Calculated properties

At the PBEsol ΔSCF on r²SCAN+rVV10 geometries level, a C atom (in C5H5; bonded to H and 2 C, and to 2 W of the surface) of the adsorbed product of the step CoCp2 → Co(C5H5)* + C5H5* on clean W(110) (at a coverage of 0.88/nm²) (remark: not checked against measurements; the product may have lower forms) shows a C 1s BE shift from C with 4 bonded H neighbors in CH₄ vapor (WF of the adsorbate-free surface added) of -1.51 eV. According to r²SCAN ΔSCF on r²SCAN+rVV10 geometries, a C atom (bonded to 2 H and 2 C; one of 2 alike) of intact adsorbed Ru(EtCp)2 on clean Cu(100) (at a coverage of 0.99/nm²) (remark: not checked against measurements; partly dissociated, with a bond stretched by over 18%) has a core-level C 1s binding-energy shift (relative to C bonded to 2 H and 2 C in gaseous Ru(EtCp)2, after adding the adsorbate-free surface's work function) of -0.69 eV, an initial-state part of the C 1s shift (relative to C bonded to 2 H and 2 C in gaseous Ru(EtCp)2, after adding the adsorbate-free surface's work function) of 1.38 eV and a final-state (screening) part of the C 1s shift (relative to C bonded to 2 H and 2 C in gaseous Ru(EtCp)2, after adding the adsorbate-free surface's work function) of -2.07 eV. At the HSE06 ΔSCF on r²SCAN+rVV10 geometries level, a C atom (bonded to 3 H and C; one of 12 alike) of intact adsorbed Hf(OtBu)4 on hydroxylated monoclinic HfO2(-111), with 2.3 terminal OH and 2.3 bridging OH per nm² (coverage 0.57 per nm²) (remark: not checked against measurements) shows a core-level C 1s binding-energy shift (relative to C bonded to 3 H and C in gaseous Hf(OtBu)4) of -0.59 eV. According to all-electron r²SCAN ΔSCF on r²SCAN+rVV10 geometries, a C atom (bonded to 3 H and C) of gaseous 1-methylcyclopentadiene (MeCpH) (free gas-phase molecule) has an EB(C 1s) − EB(C 1s of C bonded to 4 H in gas-phase CH₄) of -0.13 eV. According to HSE06 ΔSCF on r²SCAN+rVV10 geometries, a C atom (bonded to 3 H and N) of intact adsorbed MeNH2 on clean α-Al₂O₃(0001) surface (at a coverage of 0.73/nm²) (remark: not checked against measurements) has a core-level C 1s binding-energy shift (relative to C bonded to 3 H and N in gaseous MeNH2) of 0.45 eV. At the PBEsol ΔSCF on r²SCAN+rVV10 geometries level, a C atom (in C2H3O2; bonded to 3 H and C) of the adsorbed product of the step OH* + AcOH → OAc* + H2O on hydroxylated rutile SnO₂(110) with surface densities of 4.7 terminal and 4.7 bridging OH per nm² (at a coverage of 0.78/nm²) (remark: not checked against measurements; the product may have lower forms) shows a C 1s XPS chemical shift referenced to the C atom bonded to C and 3 H in the free AcOH molecule of -1.41 eV. At the RPBE ΔSCF on r²SCAN+rVV10 geometries level, a C atom (in C8H20N2Si; bonded to 3 H and C; C-C 1.52 Å) of reacted SiH2(NHtBu)2 (split into C8H20N2Si (on O and Ru) and 2 × H (on Ru)) on Ru(0001)-(2×2) with 0.25 ML of O in hcp sites (at a coverage of 0.57/nm²) (remark: not checked against measurements; other products may be lower) shows a core-level C 1s binding-energy shift (relative to C bonded to 3 H and C in gaseous SiH2(NHtBu)2, after adding the adsorbate-free surface's work function) of -0.78 eV. At the HSE06 ΔSCF on r²SCAN+rVV10 geometries level, a C atom (in C3H11HfO3Si; bonded to 3 H and Si; one of 3 alike) of the adsorbed product of the step Hf-O-H* + SiMe3(NMe2) → Hf-O-SiMe3* + HNMe2 (earlier: HfCl4 binds at O-H and loses Cl as HCl, then H2O replaces the grafted group's Cl with OH, releasing HCl (three times)) on (101) face of alpha-cristobalite SiO₂ carrying 4.9 hydroxyls per square nanometre as single silanols (at a coverage of 0.61/nm²) (remark: not checked against measurements; the product may have lower forms) shows an EB(C 1s) − EB(C 1s of C bonded to 3 H and one Si in SiMe3(NMe2) gas) of 0.00 eV. At the HSE06 ΔSCF on r²SCAN+rVV10 geometries level, a C atom (in C12H29N3Ta; bonded to N and 3 C) of the adsorbed product of the step O-H* + Ta(NtBu)(NEt2)3 → O-Ta(NtBu)(NEt2)2* + HNEt2 on hydroxylated hexagonal La2O3(0001), with 10.0 OH per nm² (coverage 0.83 per nm²) (remark: not checked against measurements; one of several forms of this termination; the surface is metastable, as it has a lower form; the product may have lower forms; a little less sure, as it converged slowly) shows a core-level C 1s binding-energy shift (relative to C bonded to N and 3 C in gaseous Ta(NtBu)(NEt2)3) of -1.40 eV. According to PBEsol ΔSCF on r²SCAN+rVV10 geometries, a C atom (bonded to H, O and 2 C) of intact adsorbed iPrOH on bare In0.5Ga0.5As(110) (coverage 0.69 per nm²) (remark: not checked against measurements; the alloy is an ordered stand-in) has a C 1s BE shift referenced to C bonded to H, O and 2 C in gas-phase iPrOH of -0.50 eV. At the HSE06 ΔSCF level, a C atom (bonded to 1 H at 1.10 Å and 3 Si at 1.86 to 1.87 Å; bonded to the added H; 1.1 Å into the 4H-SiC from the interface) at interstitial H (charge 0; spin moment 1 μB; 0.1 Å into the 4H-SiC from the interface) in a stack of 4H-SiC(11̄00) with an overlayer of SiO₂ (remark: atoms' shifts narrowly missed their lab check; one small model of the interface; the mean of any spin-split line) shows a C 1s core-level shift relative to the same atom in the defect-free structure of -0.15 eV. According to r²SCAN ΔSCF on r²SCAN+rVV10 geometries, a C atom (in C8H25N4Ti; bonded to 3 H and N; one of 8 alike) of reacted Ti(NMe2)4 (turned into C8H25N4Ti (with H from the slab, on O)) on β-Si3N4(0001) with 6.0 OH and 6.0 NH per nm² (coverage 0.67 per nm²) (remark: not checked against measurements; the surface is metastable, as it has a lower form; other products may be lower) has a C 1s core-level shift vs. C bonded to 3 H and N in gas-phase Ti(NMe2)4, averaged over 8 such atoms of -0.07 eV, an initial-state part of the C 1s shift (relative to C bonded to 3 H and N in gaseous Ti(NMe2)4, a mean over 8 such atoms) of 0.77 eV and a final-state (screening) part of the C 1s shift (relative to C bonded to 3 H and N in gaseous Ti(NMe2)4, a mean over 8 such atoms) of -0.84 eV.